Simulation summary

(100)-oriented ordered CdSe0.8S0.2 surface (Imm2) by r²SCAN+rVV10 -> specific surface energy 0.5 J m-2
LaCu2Sb2 (Cmcm), (150) surface by r²SCAN+rVV10 -> specific surface energy 1.0 J m-2
(01-18)-oriented Bi2TeSe2 surface (R3m) by r²SCAN+rVV10 -> specific surface energy 0.4 J m-2
BaHf(PO4)2 (C2/m), (001) surface by r2SCAN -> specific surface energy 0.7 J m-2